DFT results

r2SCAN gives tetragonal Al<sub>5</sub>Mn<sub>3</sub> [P4/mmm] a bulk modulus B of 110 GPa.